Co3MoNi4 (I4/mmm) / DFT (r2SCAN) / formation enthalpy 0.04 eV per atom